Compound	Symmetry	Method	B0 [GPa]
MnTi2Se2S2	C2/m	r2SCAN	64
Ta3O8	Pmma	r2SCAN	190
dibarium germanate	Pnma	r2SCAN	63
SrPdPt	Imma	r2SCAN	110
Y3Sc4Rh4	Immm	r2SCAN	94
LaMn2GeN	Cmcm	r2SCAN	96
Ca6InGa	I4/mmm	r2SCAN	25
Fe13O15	P-1	r2SCAN+U	154
Ta6NbRu	I4/mmm	r2SCAN	216
VCoRuRh	Pmmm	r2SCAN	250
Mg2NiAuN	P4/mmm	r2SCAN	117
SrMg4Pt	Pmma	r2SCAN	40
C16H24Mn2N2O10	P-1	r2SCAN+rVV10	25
γ-trititanium pentaoxide	-	r2SCAN+U	191
NiCo2Mn3(PO4)6	P1	r2SCAN+U	129
BaRhPdAl5	Imm2	r2SCAN	66
C16H10Cu3N7S3	P1	r2SCAN+rVV10	16
Sc3HfFe8	R3m	r2SCAN	137
WMoSe4	P-6m2	r2SCAN+rVV10	51
Ba7Bi(BO3)6	R-3	r2SCAN	63
CaSc2ZrO6	R3	r2SCAN	162
Hf2MnCo3	R-3m	r2SCAN	162
LiAlO2	P41212	r2SCAN	101
ScVNi2Sn2	Pmn2_1	r2SCAN	125